Calculated properties

| compound | space group | case | method | remark | result |
|---|---|---|---|---|---|
| RuCl(CO)3(ads) → RuCl(CO)2(ads) + CO(ads) on RuAl(100) with Al termination | - | - | harmonic transition-state theory on r2SCAN+rVV10//rev-vdW-DF2 | the same calculation in rev-vdW-DF2 missed its lab check on barriers; the saddle has no imaginary mode on a rigid slab | log10 of the forward rate constant in s⁻¹ (200 °C) 6.7; log10 of the forward rate constant in s⁻¹ (300 °C) 7.8; log10 of the forward rate constant in s⁻¹ (400 °C) 8.5; log10 of the backward rate constant in s⁻¹ (300 °C, per site at unit coverages) 7.7 |
| MoO2Br2 adsorbed on Mo(110) precovered with 7.1 NH per nm² | - | 1.12 nm² cell | rev-vdW-DF2 | the layer rearranges into a higher form than its reference, and a lower one may exist; the layer has a lower arrangement that the search missed; the search may have missed a lower arrangement of the layer | net Bader charge on the adsorbate -2.28 e; work function change on adsorption 0.94 eV; highest harmonic wavenumber of the adsorbate 488 cm-1 |
| TiN | Fm-3m | F at a vacancy trap on the N sublattice | RPBE on rescaled r2SCAN geometries | not checked against measurements | log10 of the vacancies per host atom needed to trap half of the F (100 °C) -74.6; log10 of the vacancies per host atom needed to trap half of the F (400 °C) -41.8; log10 of the vacancies per host atom needed to trap half of the F (800 °C) -26.6 |
| gas-phase silylation Ta((CH3)3CN)(N(CH3)2)3 + SiH4 → Ta((CH3)3CN)(N(CH3)2)2(SiH3) + HN(CH3)2 | - | - | ωB97M-V//ωB97X-D3(BJ) | not checked against measurements | reaction enthalpy at 298 K 80.6 kJ/mol; Gibbs energy of reaction at 100 °C and 1 bar 59.9 kJ/mol; Gibbs energy of reaction at 200 °C and 1 bar 54.5 kJ/mol; Gibbs energy of reaction at 300 °C and 1 bar 49.1 kJ/mol; Gibbs energy of reaction at 400 °C and 1 bar 43.7 kJ/mol |
| amorphous SiO2 (4.1 OH/nm²) | - | etch step (*O)2Si(OH)2 + HF(g) + H2O(g) → (*O)2SiF(OH) + H2O(g) + H2O(g) (HF replacing OH, with H2O as the proton's relay), at a site where one Si atom starts bonded to O at 1.60, O at 1.63, O at 1.64, O at 1.64 Å, 1.45 nm² cell | RPBE//r2SCAN+rVV10 | not checked against measurements; one patch of a glass that a learned potential made; one site of one small amorphous model; the surface is metastable, as it has a lower form | co-adsorption energy of both molecules before reaction (negative if bound) -0.85 eV; reaction energy (from the separated reactants to the separated products) -0.12 eV; reaction energy (from the separated reactants to the separated products, at the best site found) -0.41 eV; reaction energy (from the separated reactants to the adsorbed products, before desorption) -0.13 eV; desorption energy of both gaseous products 0.01 eV |
| gas-phase dissociative ionization e⁻ + n-C4H10 → nPr⁺ (rearranged) + CH3 + 2 e⁻ | - | parent molecule: butane | r2SCAN-D4//ωB97X-D3(BJ) | - | thermochemical threshold energy at 0 K 10.63 eV |
| [1-10](1 1 10) symmetric tilt grain boundary in C11b-type WSi2 | - | - | RPBE | not checked against measurements | grain boundary energy 2.128 J/m² |
| HF-mediated Ge–O cleavage of Ge(OH)3-OSiH3 in water (cluster model for the oxide of SiGe) | - | 3 further explicit waters, etchant at 1 mol/L, associative path | ωB97M-V/C-PCM//B3LYP-D4 | this method missed its lab check; in ωB97M-V/SMD it lies below a neighboring minimum, so is no barrier from that side | Gibbs energy of the second transition state relative to the separated reactants (H transfer, 25 °C) 17.0 kJ/mol |
| (001)-oriented TiSi surface | Pnma | outer planes as cut: Ti/Si/Si/Ti at depths of 0.0/0.1/1.1/1.2 Å, axes: 6.5 × 3.6 × 5.0 Å | r2SCAN+rVV10//rev-vdW-DF2 | not checked against measurements | work function 4.08 eV |
| gaseous TiCl2(OH)2 | - | name: dichlorodihydroxotitanium | ωB97M-V//ωB97X-D3(BJ) | - | change in the cation's energy on relaxing from the neutral's geometry -0.77 eV; change in the anion's energy on relaxing from the neutral's geometry -0.77 eV |
| reaction Ir(MeCp)(chd)(g) + 3/4 HCHO(g) → Ir(s) + cyclo[C(CH2)CHCHCHCH](g) + C6H6(g) + 3/4 CH4(g) + 3/4 H2O(g) | - | chd: 1,3-cyclohexadiene | CCSD(T) with measured sublimation enthalpies | - | reaction enthalpy at 298 K -0.55 eV |
| gas-phase reaction HfCl3(OtBu) → HfCl2(OtBu) + Cl | - | - | ωB97M(2)//PBE0-D3(BJ) | not checked against measurements | bond dissociation enthalpy at 298 K 510.8 kJ/mol |
| gaseous V(O)Me⁻ | - | quartet, anion of: methyloxovanadium | PBE0-D3(BJ)//ωB97X-D3(BJ) | the doublet is spin-contaminated, so the true gap may differ much | electronic energy of the doublet relative to the quartet 0.35 eV |
| the aqueous reaction H2O2 + GeF2(GeH3)2 → H2O + GeF2(GeH3)(OGeH3) | - | undissociated molecules at 1 mol/L in pure water, no explicit solvent | LC-ωPBE-D3(BJ)/SMD//B3LYP-D4 | checked against only a few measurements | Gibbs energy of reaction at 25 °C -375.0 kJ/mol |
| a free-standing (-111) film of 6 cation layers cut from monoclinic (P21/c) HfO2 | - | bare, doped with 1 N for O and 1 F for O per 44 Å² cell, dopants in the second cation layer | one-shot HSE06 on r2SCAN+rVV10 orbitals and geometries | not checked against measurements | solution energy (taking up HF and NH3 and giving off H2O) 1.533 eV per N |
| isolated neutral Zn–Pt diatomic system | - | lowest electronic state found, classical scattering by the repulsive part of the potential, by centre-of-mass energy | scalar-relativistic MP2 | not checked against measurements | momentum-transfer cross section (at 100 eV) 4.52 Å² |
| low-density non-crystalline InGaZnO4 (mass density 5.53 g/cm³) | - | Ga atom (bonded to 4 O; to 5 O without the defect; 2.43 Å from the defect) at an O vacancy (charge +2; the missing O was bonded to 2 Ga and 2 Zn; nearest metals Zn at 2.1 Å, Ga at 2.3 Å, Ga at 2.4 Å, Zn at 2.4 Å and Ga at 2.9 Å) | r2SCAN meta-GGA | such values missed their lab check; a learned potential made the glass | quadrupole coupling C_Q of ⁷¹Ga 11.6 MHz; field-gradient asymmetry η 0.17 |
| adsorbed CH3CH2CH2CH2 on W(110) | - | - | RPBE//rev-vdW-DF2 | the same calculation in rev-vdW-DF2 missed its lab check | formation energy (against CH4(g) and H2(g)) 2.87 eV |
| m-HfO2(001) between two TaN(001) contacts | - | model's 3 Ta atoms bonded to five N, one O and one Ta in the electrode in a stack | PBEsol on r2SCAN geometries | atoms' shifts narrowly missed their lab check; one small model of the interface; the stack has a lower, rebuilt form | mean initial-state Ta 4f binding-energy shift (relative to the mean line inside the electrode) 0.20 eV; lowest initial-state Ta 4f binding-energy shift (relative to the mean line inside the electrode) 0.15 eV; highest initial-state Ta 4f binding-energy shift (relative to the mean line inside the electrode) 0.25 eV |
| gaseous i-C3F7I | - | name: heptafluoro-2-iodopropane | PBE0-D3(BJ)//ωB97X-D3(BJ) | not checked against measurements | vertical electron affinity 0.35 eV; adiabatic electron affinity 1.87 eV; anion vertical detachment energy 3.21 eV |
| ligand redistribution AlCl3(g) + SiH2I2(g) → AlCl2I(g) + SiH2ClI(g) | - | - | transition-state theory with Eckart tunneling on ωB97M-V//ωB97X-D3(BJ) | not checked against measurements | log10 of the reaction probability per collision (100 °C, high-pressure limit) -10.8; log10 of the reaction probability per collision (200 °C, high-pressure limit) -9.7; log10 of the reaction probability per collision (300 °C, high-pressure limit) -9.0; log10 of the reaction probability per collision (400 °C, high-pressure limit) -8.4 |
| neodymium-doped ZrO2, monoclinic P21/c polymorph, 6.25% cation-site substitution, 1.56% of O sites vacant as compensation | - | stress-free, one quasi-random Zr30Nd2O63 cell | DFT-LDA | - | mean static permittivity (at fixed strain) 19.7; lowest principal static permittivity (at fixed strain) 16.3; middle principal static permittivity (at fixed strain) 20.6; highest principal static permittivity (at fixed strain) 22.3 |
| single Pd_ad on Si(111) with all top-layer Si atoms singly H-terminated | - | - | HSE06//r2SCAN+rVV10 | the same calculation in r2SCAN+rVV10 missed its lab check on barriers; it lies within the top layers, so is no ordinary adatom | hopping diffusion barrier in the easiest direction 0.337 eV |
| gas-phase dissociation Sb(NMe2)3⁻ → Sb(NMe2)2⁻ + NMe2 | - | - | ωB97M-V//ωB97X-D3(BJ) | not checked against measurements; the ion is at best metastable | dissociation energy at 0 K 0.91 eV |